Calculated properties

(110) surface of tungsten with a 2×1 superstructure of oxygen in threefold hollows at half-monolayer coverage, surface W atom (bonded to H, O and 10 W; 1.2 Å below the adsorbate-free surface's top heavy atom; one of 2 alike) beside the adsorbed product of the step H2 → H* + H* (H2 dissociates at a bond to H), coverage 0.88 per nm² / r²SCAN+rVV10 (remark: the product may have lower forms) / bond distance R(W–H): 1.86 Å / bond distance R(W–O): 2.06 Å / minimum bond distance r_min(W–W): 2.66 Å / d_max(W–W): 3.21 Å
2H-WSe2 (space group P63/mmc), vacancy of Se, net spin 0 μB at charge 0 and 1 μB at charge -1 / r2SCAN meta-GGA (remark: such values missed their lab check) / emission FWHM at 0 K for hole capture in charge state -1: 0.09 eV
elementary step Al(CH3)2Cl* → Al(CH3)2* + Cl* over Al/Ni-terminated NiAl(110) with 12.8 Al adatoms per nm², 0.94 nm² cell / harmonic transition-state theory on RPBE//rev-vdW-DF2 (remark: an adsorbed state may be short-lived; the surface itself rearranges; further bonds break past the saddle) / common logarithm of the rate constant of the back reaction in s⁻¹ per site, at 300 °C and unit coverages: 9.7
reaction Ir(EtCp)(chd)* → Ir(EtCp)* + chd* on Ir(211) precovered with 5.5 H per nm², 1.82 nm² cell, chd: 1,3-cyclohexadiene / rev-vdW-DF2 (remark: DFT didn't follow the whole path; the saddle is mainly another motion than the bond's breaking) / stretched Ir-C bond length in the TS geometry (bond breaking): 3.56 Å / magnitude of the TS imaginary frequency with the slab atoms held fixed: 151 1/cm / net atomic Bader charges summed over the adsorbate in the transition state: -0.24 e / ZPE difference between transition state and initial state: -0.14 eV
Ge dangling bond back-bonded to two Ge and one O near the SiO2/Ge(001) interface, 0.6 Å into the Ge from interface 1, total charge 0, reaction: Ge• + HCl → Ge-Cl + H / HSE06 hybrid DFT (remark: one path at one site in one model; a route with other bond changes is lower; the released atom ends up bonded, not free; an end point may not be fully relaxed; may include a change elsewhere in the stack; more than one step, with one saddle converged; the path dips below its start; not checked against measurements) / energy barrier from the initial state to the transition state: 1.32 eV
pristine Ti(0001), ordered monolayer of the amine C8H19N (R-NH2 → RNH2*, R = octyl), 4.49 molecules per nm², 1 per cell / rev-vdW-DF2 (remark: not checked against measurements; r2SCAN+rVV10's magnetism here may be an artefact) / Φ_bare: 4.59 eV
amorphous In-Ga oxide (In:Ga = 2:1), O atom (neighbours Ga at 1.95 Å (which has 5 O), In at 2.11 Å (6 O), In at 2.22 Å (6 O), In at 2.26 Å (6 O); 2.74 Å from the defect) at interstitial H (charge -1; as H on metal; nearest metals In at 1.9 Å, In at 1.9 Å, Ga at 2.6 Å, In at 3.2 Å and Ga at 3.3 Å) / r2SCAN meta-GGA (remark: not checked against measurements; a learned potential made the glass; usually not the lowest form at this charge; includes a lasting rearrangement of the glass; without the cell's charged background, about 0.2 eV higher per unit of positive charge; with the core hole its sign may differ) / initial-state O 1s core-level binding energy shift relative to the O average in the defect-free film: -0.76 eV / initial-state O 1s core-level shift (CLS) from the same atom's binding energy in the pristine structure: -0.47 eV
pristine Mo(110), O atom (in C11H10Co2O5; bonded to C) of the adsorbed product of the step CCTBA → CO* + C11H10Co2O5* (CCTBA dissociates at its Co-C bond), coverage 0.89 per nm² / RPBE ΔSCF on r²SCAN+rVV10 geometries (remark: not checked against measurements; the product may have lower forms; a charge-transfer final state, so the main line may lie higher) / ΔEB(O 1s) + Φ(adsorbate-free surface), relative to gaseous Co2(CO)6(HC≡CtBu), O bonded to C: -2.21 eV
amorphous oxide with a metal composition of In:Ga:Zn = 5:1:6, O atom (bonded to 4 Zn; 3.88 Å from the defect) at interstitial H (charge +1; as a hydroxyl; nearest metals Zn at 2.4 Å, Ga at 2.5 Å, In at 2.7 Å, In at 2.7 Å and In at 3.0 Å) / HSE06 on r²SCAN geometries (remark: such values missed their lab check; a learned potential made the glass; includes a lasting rearrangement of the glass) / NQCC C_Q for ¹⁷O: 2.66 MHz
HfSiO4 (space group I41/amd), interstitial Br, in the lowest form on its migration path / HSE06 hybrid DFT (remark: a rival form or path lies close; not checked against measurements) / charge-state +1 relaxation volume, Fermi level pinned to the valence band edge: 15.0 Å^3 / relaxation volume for q = +1, EF at the CBM: 19.0 Å^3
polar orthorhombic (Pca21) Hf0.5Zr0.5O2 with Al on 6.25% of the cation sites and F on 3.12% of the anion sites, stress-free, one quasi-random Hf15Zr15Al2O62F2 cell, uniform polarization reversal with oxygen crossing the cation planes, through Pbcm / r2SCAN meta-GGA (remark: not checked against measurements) / polarization switching barrier: 153.4 meV per formula unit / total energy change on polarization reversal with the dopant configuration frozen: 2.6 meV per formula unit / Ps = ΔP/2 along the c axis: 73.4 μC/cm2
Pt (platinum) (space group No. 225), (701) surface plane, unreconstructed, vicinal to (100) / DFT (PBEsol) (remark: not checked against measurements) / surface energy: 2.29 J/m2 [measured: Pt (Fm-3m): mean surface energy = 2.28 J/m² (at the melting point)]
4H-carborundum (space group No. 186), N at the C position neighboring a C-on-Si antisite defect (N_C–C_Si), 4H polytype, charge 0, Cs symmetry, local vibrational mode: the highest of 3, mostly of atoms other than the defect's C and N, in a phonon gap / RPBE at r²SCAN's lattice (remark: its lab check passed, but had no case like this) / harmonic vibrational frequency: 707 1/cm
Si (space group P63/mmc), hexagonal-diamond structure, in tension along [2-1-10], other stresses relaxed / RPBE (remark: the same calculation in r2SCAN missed its lab check) / ideal tensile strength σ_ideal at the first Cauchy stress maximum: 19.3 GPa
zircon (ZrSiO4), Co interstitial (Co_i) / r2SCAN meta-GGA / shortest Co–O separation, defect charge +3: 1.88 Å / shortest Co–O separation, defect charge +1: 1.97 Å / shortest Co–O separation, defect charge 0: 1.91 Å / shortest Co–O separation, defect charge -1: 1.90 Å / shortest Co–O separation, defect charge -3: 1.92 Å
amorphous SiO2 with 4.1 OH per nm², band of the Si-O stretch of OH bonded to Si (the 3rd highest in wavenumber of 3 such; one mode per cell) at the reacting site after the step (O)2Hf(NEtMe)2* + H2O → (O)2Hf(NEtMe)(OH)* + HNEtMe (earlier: Hf(NEtMe)4 binds at O-H and loses NEtMe as HNEtMe, then the grafted group loses NEtMe as HNEtMe to another O-H), 1.5 nm² cell / r²SCAN+rVV10 (remark: one small patch, and a learned potential made the glass; the product may have lower forms) / average interatomic distance in the bonds that stretch: 1.637 Å / Cartesian harmonic force constant k coupling the two atoms along their bond: 24.9 eV/Å² / relative contribution of the named vibration to the band: 67 %
the product complex of the gas-phase ligand exchange PtH(CH3)(CO)2 + BH3 → PtH2(CO)2 + BH2CH3, singlet / PBE0-D3(BJ)//ωB97X-D3(BJ) (remark: not checked against measurements) / ΔH(298 K) relative to separated reactants: -121.7 kJ/mol
Rh (metallic rhodium) (space group No. 225), Ti–Ti solute pair (both atoms on Rh lattice sites), 108-site supercell / RPBE on rescaled r²SCAN geometries (remark: the same calculation in r2SCAN missed its lab check on indium's pairs in Cu and Ag; the interaction reaches far, so further shells and periodic images may matter) / maximum binding energy among the configurations examined (attraction positive): -0.068 eV
ZnO (zinc monoxide), Br at the O position (Br_O), charge +1, no free-carrier scattering, averaged over directions / PBEsol (partly with r²SCAN force constants) + T-matrix and Boltzmann transport (remark: the same calculation in r2SCAN missed its lab check on dopants that give free carriers; the defect's scattering is probably a little low) / κph (T = 300 K, n_def = 1 × 10¹⁷ cm⁻³): 46.3 W/(m·K) / phonon thermal conductivity at room temperature and a defect density of 1 × 10¹⁸ cm⁻³: 45.8 W/(m·K) / phonon contribution to the thermal conductivity at room temperature with 1 × 10¹⁹ defects per cm³: 42.0 W/(m·K) / κL at room temperature with 1 × 10²⁰ defects/cm³: 29.1 W/(m·K) / lattice thermal conductivity (LTC) with 1 × 10^21 defects/cm^3 at room temperature: 12.9 W/(m·K)
GaN(0001), with three Cl for every four top Ga atoms, one impact of a neutral 25 eV Ar atom, incident along the normal, aimed at a point 0.1 Å from the middle of the widest gap between the top atoms, on a line that passes 0.89 Å from Ga 0.1 Å below the top and 0.96 Å from N 0.7 Å below the top, slab at 0 K, at the moment of the greatest force on the projectile / r2SCAN meta-GGA (remark: not checked against measurements; one trajectory, not a mean) / P.E. w.r.t. the resting slab and a non-interacting projectile: 12.57 eV
the gas-phase protolysis TaH2(NH2)Cp2 + NH3 → TaH(NH2)2Cp2 + H2 / transition-state theory with Eckart tunneling on PBE0-D3(BJ)//ωB97X-D3(BJ) (remark: the same calculation in ωB97M-V missed its lab check on rates) / common logarithm of the high-pressure limiting rate coefficient in cm³ molecule⁻¹ s⁻¹ at 100 °C: -30.0 / common logarithm of the high-pressure limiting rate coefficient in cm³ molecule⁻¹ s⁻¹ at 200 °C: -26.4 / common logarithm of the high-pressure limiting rate coefficient in cm³ molecule⁻¹ s⁻¹ at 300 °C: -24.0 / common logarithm of the high-pressure limiting rate coefficient in cm³ molecule⁻¹ s⁻¹ at 400 °C: -22.3
otherwise clean Ge(111)-2×2 with adatoms, reaction I* + H* → HI(g) (recombinative desorption) at an adatom and the nearest rest atom (Ge-I and Ge-H), 1.66 nm² cell / rev-vdW-DF2//r²SCAN+rVV10 (remark: r2SCAN+rVV10 missed its lab check on barriers; no saddle was found) / forward reaction barrier, Ea,fwd: 1.42 eV
normal spinel magnesium aluminium oxide, Sn at the Al position (Sn_Al), in the growth that favours it most, with chemical potentials relative to the elements of 0 eV for Sn and -4.19 eV for Al / r²SCAN with HSE06 band edges (remark: an unsure finite-size correction; not checked against measurements) / formation energy (charge -3, Fermi level at VBM): 22.86 eV
anatase TiO2 (I41/amd) with Ta on 1.56% of the Ti sites (4.6×10²⁰ cm⁻³), periodic array of neutral dopants, at the undoped r2SCAN lattice, no spin-orbit coupling / LAK on r²SCAN geometries (remark: not checked against measurements) / Fermi level position with respect to the conduction band edge (EF − Ec): 0.205 eV